Computed values

Crystal	Case	Theory	Remark	Result
substitutional Si on the Mo site in freestanding 2H-MoSe2 monolayer	-	r²SCAN+rVV10	a lower bound, as the guest's own compounds aren't counted; not checked against measurements	neutral defect formation energy (Mo-rich, Si from diamond-structure Si) 3.75 eV; neutral defect formation energy (Se-rich, Si from diamond-structure Si) 1.70 eV
gaseous RhH(CH3)Cl(PF3)	-	ωB97X-D3(BJ)	-	μ 3.69 D
alpha-quartz silica	point defect Cu_Si, spin magnetic moments of 3 and 2 μB in charge states 0 and -1, respectively	r²SCAN + one-dimensional multiphonon theory with HSE06 coupling	near or past the s-wave limit, so it only shows fast capture; depends on where the coupling is taken; such values missed their lab check badly, and real capture can be far faster	hole capture cross-section σp at 300 K via direct multiphonon emission, defect charge q = -1 before capture 1e-13 cm²
amorphous InGaZnO4 with 6.9 OH per nm²	C atom (in C3H9Si; bonded to 3 H and Si; one of 3 alike) of the adsorbed product of the step O-H* + SiMe3(NMe2) → O-SiMe3* + HNMe2, coverage 0.86 per nm²	r²SCAN on r²SCAN+rVV10 geometries	one small patch, and a learned potential made the glass; the surface is metastable, as it has a lower form; the product may have lower forms	initial-state Bader charge of C (no core hole) -0.68 e; q_Bader(C) with the core hole (hole charge included) -1.40 e; increase in the adsorbate's Bader electron population with the core hole (an overestimate of the charge transfer) 0.08; highest minus lowest initial-state C 1s core-level shift (CLS) among like atoms 0.28 eV
3C-SiC (F-43m) at a substitutional Ga doping level of 7.6×10²⁰/cm³ (1.56% of C sites)	periodically doped with neutral impurities, r2SCAN cell parameters from before doping, excluding SOC	TASK on r²SCAN geometries	not checked against measurements	energy of the lowest majority-spin VBM-derived level relative to the undoped VBM -0.127 eV; spectral weight of the lowest component of the split valence band maximum in the majority-spin channel 83 %; dopant-induced shift ΔE of the second-lowest sublevel of the majority-spin valence-band edge 1.096 eV; VBM spectral weight in the second lowest of its split levels (majority spin) 14 %
SiCl2I* → SiCl2* + I* on C49 TiSi2(021) (Si-terminated, a < c < b setting)	-	rev-vdW-DF2	this method missed its lab check; the surface itself rearranges; a bond is so stretched that an adsorbate may be little more than its pieces	activation barrier relative to the adsorbed reactant 0.38 eV
P42/nmc tetragonal HfO2, Sm on 6.25% of cation sites, compensating O vacancies on 1.56% of O sites	zero stress, one Hf30Sm2O63 special quasirandom structure (SQS)	r²SCAN+rVV10	the tetragonal cell is distorted, and is tetragonal only on average	volumetric mass density 10.372 g/cm3; effective phonon frequency of the polar modes 225 cm-1
surface reaction CHCO_ads → CH_ads + CO_ads over Mo(110)	-	rev-vdW-DF2	-	C···C distance in the TS, breaking bond 1.89 Å; magnitude of the TS imaginary frequency with the slab atoms held fixed 401 cm-1; net Bader charge on the adsorbate in the activated complex -1.55 e; ZPE correction to Ea,fwd -0.07 eV